DFT results

r²SCAN+DMFT at 600 K, paramagnetic run on monoclinic Ru2O5 (space group C2/c), double counting: following, kelvin: 600 finished: calculated paramagnetic-phase band gap from dynamical mean-field theory = 0.0 eV, m*/m_band (DMFT) = 1.29
r²SCAN+rVV10 run on antifluorite sodium selenide (110) surface (space group Fm-3m) finished: specific surface energy = 0.43 J/m²
diffusion Monte Carlo on cohesion (with LDA's fixed nodes) run on anti-K2NiF4-type Ca4As2O finished: diffusion Monte Carlo cohesive energy = 4.15 eV atom⁻¹
r²SCAN run on cubic Al3FeSc4 (100) surface (space group Im-3m) finished: specific surface energy = 1.65 J/m²
r²SCAN+rVV10 run on pyrochlore V2Y2O7 finished: average volume per atom = 11.3 Å³ per atom
HSE run on orthorhombic Pt3HgO6 (space group Cmmm) finished: bulk modulus calculated with the HSE06 hybrid functional = 229.9 GPa, modulus of rigidity from HSE06 = 80 GPa, E (HSE06) = 216 GPa
HSE run on orthorhombic perovskite sodium magnesium hydride finished: calculated energy band gap = 4.56 eV
r²SCAN+rVV10 run on monoclinic P4O7Se (021) surface (space group P21/c) finished: specific surface energy = 0.13 J/m²
r²SCAN+rVV10 run on KCu2Cl3 (space group Immm) finished: calculated minimum direct band gap = 1.86 eV
r²SCAN+U run on orthorhombic bismuth ferrite finished: E_form = -1.51 eV atom⁻¹
r²SCAN+DMFT at 600 K with a fixed double counting run on orthorhombic erbium nickelate, double counting: fixed, bands: r2scan, kelvin: 600 (remark: 4f levels left out) finished: percentage of magnetic-ion-derived states at the poorer edge of the DMFT gap Eg, reported as 0 if Eg is zero or set by a wide band = 15 %
r²SCAN+rVV10 run on SnP2S6 (space group R3) finished: magnetization M = 0.00 μ_B/atom